First-principles data

Crystal, Space group, Functional, Remark, Result
NiCuC4N4, Cmcm, rVV10, doubtful, hole mass (harmonic mean over directions) 3.451 m_e
K2InBiI4Br2, P1, GGA-PBEsol, -, hole mass (harmonic mean over directions) 0.172 m_e; shear modulus (Hill average) 4.40 GPa; Young's modulus (Hill average) 11.95 GPa; highest zone-centre vibration of the computed cell 132.9 cm⁻¹; energy of mixing from K2InBiBr6 and K2InBiI6 in the R3 structure 3.453 meV/atom; Poisson's ratio (Hill average) 0.358
GaAl2As3, Cmc21, r2SCAN meta-GGA, -, hole mass (harmonic mean over directions) 0.267 m_e
KLaPo2, P63/mmc, r2SCAN meta-GGA, -, hole mass (harmonic mean over directions) 0.520 m_e; shear modulus (Hill average) 13.56 GPa; Young's modulus (Hill average) 34.19 GPa; elastic constant C11 44.25 GPa; elastic constant C12 15.90 GPa
AuSbO4, I-4, GGA-PBEsol, -, hole mass (harmonic mean over directions) 2.285 m_e; elastic constant C11 114.9 GPa; elastic constant C12 -26.76 GPa; elastic constant C13 32.80 GPa; elastic constant C33 43.08 GPa
Mo3Te2SSe3, Cm, r²SCAN+SOC, -, hole mass (harmonic mean over directions) 1.100 m_e
Sc2BaSnO6, R3, DFT-LDA, doubtful, hole mass (harmonic mean over directions) 2.580 m_e
ScGaAu2O6, P2/m, GGA-PBEsol, -, hole mass (harmonic mean over directions) 2.716 m_e; shear modulus (Hill average) 61.49 GPa; Young's modulus (Hill average) 163.5 GPa; highest zone-centre vibration of the computed cell 783.6 cm⁻¹; energy of mixing from ScAuO3 and GaAuO3 in the Cmmm structure 11.96 meV/atom; Poisson's ratio (Hill average) 0.330
Zn2GeTe4, I-4, WC, -, hole mass (harmonic mean over directions) 0.152 m_e
In5AlP3As3, P3m1, SCAN, -, hole mass (harmonic mean over directions) 0.128 m_e
YInCO, R-3m, GGA-PBEsol, -, hole mass (harmonic mean over directions) 0.251 m_e; shear modulus (Hill average) 73.93 GPa; Young's modulus (Hill average) 188.0 GPa; elastic constant C11 272.5 GPa; elastic constant C12 71.35 GPa
KLaO2, P63/mmc, MVS, -, hole mass (harmonic mean over directions) 1.869 m_e
Ag2CdZrS4, I-42m, GGA-PBEsol, -, hole mass (harmonic mean over directions) 1.463 m_e; shear modulus (Hill average) 9.48 GPa; Young's modulus (Hill average) 27.08 GPa; elastic constant C11 75.00 GPa; elastic constant C12 63.79 GPa
B4AsBi3, I-42m, HSE06 hybrid DFT, -, hole mass (harmonic mean over directions) 0.171 m_e
MgZn4Te3Se2, P1, DFT-LDA, -, hole mass (harmonic mean over directions) 0.233 m_e
barium molybdate (BaMoO4), I41/amd, r2SCAN meta-GGA, doubtful, hole mass (harmonic mean over directions) 2.715 m_e